First-principles data

When the (111) surface of Ir3Ta (Pm-3m) (L12 structure, 15.7 Å slab, relaxed in the 1×1 cell, cut between atomic planes 2.25 Å apart, with Ir and Ta outermost on both sides, for the Ta atom 0.03 Å below the outermost atom) is calculated with r²SCAN, the z − z_bulk (z along the outward surface normal) is -0.09 Å, the lateral displacement relative to the bulk-terminated position is 0.00 Å, the q_Bader is 1.58 e and the closest Ta-Ir contact is 2.684 Å.
When a (10-10)-oriented surface of LiNbO3 (lithium niobium oxide) (R3c, rhombohedral) (LiNbO3-type structure, 13.3 Å slab, relaxed in the 1×1 cell, cut between atomic planes 1.13 Å apart, with O outermost on both sides, on one of the slab's two faces, for the Nb atom 1.24 Å below the outermost atom) is calculated with r²SCAN (remark: a lower magnetic state may have been missed; a lower structure may be missing; may depend on the slab's thickness), the z − z_bulk (z along the outward surface normal) is -0.18 Å, the lateral displacement relative to the bulk-terminated position is 0.12 Å, the q_Bader is 2.65 e and the closest Nb-O contact is 1.764 Å.
When the [-12-10] step on the (10-10) surface of Co (P6_3/mmc, hexagonal) (unreconstructed, terrace ending in a close pair of planes, one layer high, from the vicinal (40-41) surface with terraces 15.8 Å wide, lowest-energy edge termination in PBEsol, whose least coordinated atom is Co with 8 neighbours, mean over the Co atoms with 10 neighbours within 2.92 Å) is calculated with PBEsol, the displacement Δz from the ideal bulk site along the outward normal of the vicinal surface is 0.02 Å, the average bond length change relative to bulk is -0.2 %, the ε_d − E_F (occupied states only) is -2.10 eV and the site-resolved magnetic moment is 1.65 μ_B.
When a (110)-oriented surface of SrF2 (strontium fluoride) (Fm-3m, cubic) (fluorite-type structure, 16.4 Å slab, relaxed in the 1×1 cell, cut between atomic planes 2.05 Å apart, with Sr and F outermost on both sides, for the Sr atom 1.96 Å below the outermost atom) is calculated with r²SCAN, the z − z_bulk (z along the outward surface normal) is 0.08 Å, the lateral displacement relative to the bulk-terminated position is 0.00 Å, the q_Bader is 1.72 e and the closest Sr-F contact is 2.484 Å.
We ran r²SCAN on a (311)-oriented surface of Rh (Fm-3m, cubic) (16.0 Å slab, relaxed in the 1×1 cell, cut between atomic planes 1.15 Å apart, for the Rh atom 2.16 Å below the outermost atom) (remark: r2SCAN probably overstates the clean faces' magnetism) and found that its z − z_bulk (z along the outward surface normal) is -0.02 Å, its lateral displacement relative to the bulk-terminated position is 0.02 Å, its q_Bader is 0.02 e and its nearest-neighbour Rh-Rh distance is 2.586 Å.
When a (100)-oriented surface of Ge (Fd-3m, cubic) (19.9 Å slab, relaxed in the 1×1 cell, cut between atomic planes 1.42 Å apart, for the outermost Ge atom) is calculated with r²SCAN, the z − z_bulk (z along the outward surface normal) is -0.17 Å, the lateral displacement relative to the bulk-terminated position is 0.86 Å, the q_Bader is 0.16 e and the nearest-neighbour Ge-Ge distance is 2.483 Å.
We ran r²SCAN on a (101)-oriented surface of Bi2O2Se (I4/mmm, tetragonal) (anti-ThCr2Si2-type structure, 18.6 Å slab, relaxed in the 1×1 cell, cut between atomic planes 1.10 Å apart, with Bi outermost on both sides, for the outermost Bi atom) and found that its z − z_bulk (z along the outward surface normal) is -0.22 Å, its lateral displacement relative to the bulk-terminated position is 0.44 Å, its q_Bader is 1.60 e and its closest Bi-O contact is 2.171 Å.